RbK5P2 (P3m1), -1.5% isotropic strain within the (0001) plane; PET-OMat-S+D3(BJ) (machine-learned potential); lowest optical-branch frequency at the BZ center (negative for an imaginary mode) 54.01 cm⁻¹
SrCaO2 (R-3m); PBEsol; atomic volume 15.1 Å3/atom
Ni7Cu (Fm-3m); HSE06; net magnetic moment μ 0.67 μB per atom
LiZnPO4 (I-4); TASK; conduction-band effective mass 0.60 m0
KAgPo (P4/nmm); rSCAN; conduction-band effective mass 0.08 m0
Ni3InSn2 (P6/mmm); HISS; calculated E_gap 0.00 eV
CsNa2As (Fm-3m); SOGGA; ΔEf -0.25 eV per atom
half-Heusler TiPtGe (F-43m), at 10 GPa; OFR2; atomic volume 16.5 Å3/atom
InAl4PSb4 (R3m); MACE-MPA-0 (machine-learned potential); ΔEf -0.17 eV per atom
Sc3ZnC (P63/m), with the lattice vectors of Sc3ZnO; r2SCAN; mean nearest-neighbor separation 2.317 Å; average C-site bond length (6 nearest neighbors) 2.204 Å
BaCaPd2Al4 (Amm2); r2SCAN+SOC; density of states within about 0.2 eV of the Fermi energy 0.365 states/eV per atom
GaSBr (Pmn21); r2SCAN+D3(BJ); lowest optical-branch frequency at the BZ center (negative for an imaginary mode) 46.91 cm⁻¹
Ba2SrO3 (P-3m1); PBEsol; Debye temperature ΘD from the average sound velocity 332.9 K
NiAgCu3 (Imm2), +3% biaxial strain in the (001) plane; r2SCAN; density of states within about 0.2 eV of the Fermi energy 0.407 states/eV per atom
Ta3TiCN3 (Pm); r2SCAN; λ 0.724; electron mean free path at 300 K 3.253 nm
Al2CO (I-42d), +2% uniaxial deformation along [100]; HSE06+BSE; refractive index at 589 nm including excitonic effects 2.443; vs observed: unstrained Al2CO (hexagonal, P63mc): refractive index 2.11 (at 589 nm, in the basal plane)
InPS2Se2 (C2); r2SCAN+D3(BJ); calculated E_gap 2.15 eV
BiGa2Al3As6 (P3m1); GFN1-xTB (tight binding) (remark: without LO-TO splitting); highest optical phonon frequency at Γ 336 cm⁻¹
ScY2AlN4 (P2/m); AM05 (remark: doubtful: it includes the strain energy of another functional's geometry); ΔEf -1.72 eV per atom
Lu4N2S2Se (C2/m); HSE06; calculated E_gap 2.34 eV
Cd3Zn2Se2Te3 (R3m); PBEsol; direction-averaged hole mass mh (harmonic mean) 0.171 m0; Hill-averaged shear modulus GH 18.03 GPa; Young's modulus (Voigt–Reuss–Hill average) 48.13 GPa; elastic stiffness coefficient c11 76.65 GPa; elastic stiffness coefficient c12 35.60 GPa
WPt (Amm2); r2SCAN (remark: without LO-TO splitting); highest optical phonon frequency at Γ 189 cm⁻¹
Al2S2Te (I41md), with the lattice vectors of Ga2S2Te; PBEsol; calculated E_gap 2.57 eV
CaAuZn2Si (I4mm), -3.6% uniaxial deformation along [100]; PET-OMAD-S (machine-learned potential); lowest optical-branch frequency at the BZ center (negative for an imaginary mode) 96.14 cm⁻¹